{"compound": "uncovered (0001) face of cobalt", "system": "surface Co atom (bonded to H and 9 Co, and to P of the adsorbate; 0.1 Å above the adsorbate-free surface's top heavy atom; one of 2 alike) beside reacted PH3 (split into PH2 (on Co) and H (on Co)), coverage 1.19 per nm²", "method": "PBEsol ΔSCF on r2SCAN+rVV10 geometries", "remark": "its lab check passed, but had no case like this; its calibration, in a metal, may not carry over; other products may be lower; about the mean of a spin-split line", "Co 2p3/2 core-level binding energy relative to E_F (calibrated against one experimental peak) [eV]": 778.30}
{"compound": "bare CoSi2(111), ending in a Si-Co-Si trilayer", "system": "surface Co atom (bonded to 7 Si, and to N of the adsorbate; 0.6 Å below the adsorbate-free surface's top heavy atom) beside intact adsorbed Co(CO)3(NO), coverage 0.91 per nm²", "method": "r2SCAN ΔSCF on r2SCAN+rVV10 geometries", "remark": "its lab check passed, but had no case like this; its calibration, in a metal, may not carry over; at best metastable, as a reacted form is lower", "Co 2p3/2 core-level binding energy relative to E_F (calibrated against one experimental peak) [eV]": 778.56}